Crystal  Space group  System  Functional  Remark  Result
ordered NbMn2Ge0.5Si0.5  P4/mmm  -  r²SCAN  doubtful: it relaxed to a cell whose proportions differ from the given one's by over 8%  bulk modulus 102 GPa
LiTlTiF6  P312  +3% biaxial strain in the (0001) plane, other dimensions held  GGA-PBEsol  -  energy relative to the unstrained cell 4.111 meV/atom; mean in-plane stress, positive in tension 1.933 GPa
gray As  R-3m  +4.5% uniaxial strain along [11-20], other dimensions held  BLYP  doubtful: the k-mesh, or the interpolation on it, may be too coarse  density of states within about 0.2 eV of the Fermi level 0.095 states/eV per atom
Pb4HgTe5  C2/m  -  TASK  -  theoretical smallest direct gap 0.960 eV
SnPSe  Pnna  -  r2SCAN+rVV10  -  lattice constant a 5.312 Å; lattice constant b 10.60 Å; lattice constant c 11.81 Å; density 4.567 g/cm³; mean distance to the nearest neighbour 2.425 Å; shortest distance from Sn to its first shell of neighbours 2.534 Å
PdS2Br6  P-1  -  HSEsol  doubtful  mean electron effective mass 1.31 m_e
Rh2Pd3  R-3m  at 6 GPa  r²SCAN  -  density of states within about 0.2 eV of the Fermi level 1.625 states/eV per atom
BaCa3Se4  Cmmm  on the lattice of BaCa3S4  HSE  -  elastic Debye temperature 319.8 K
CdHg3Ge2Si2P8  C2  -  PET-OMAD-S (machine-learned potential)  -  shear modulus (Hill average) 28.82 GPa; Young's modulus (Hill average) 76.50 GPa; Poisson's ratio (Hill average) 0.327; longitudinal speed of sound in a polycrystal 4.496 km/s; transverse speed of sound in a polycrystal 2.280 km/s; elastic Debye temperature 272.4 K
Fe2Ru9Zn  P4/mmm  -  PET-OMat-S (machine-learned potential)  -  shear modulus (Hill average) 116.6 GPa; Young's modulus (Hill average) 299.4 GPa; elastic constant C11 337.6 GPa; elastic constant C12 173.3 GPa; elastic constant C13 177.8 GPa; elastic constant C33 343.0 GPa
UPtIn  P-62m  -  GGA-PBEsol  -  volume 21 Å³/atom
RhNiAgIn3  Amm2  -  GGA-PBEsol  -  volume 17 Å³/atom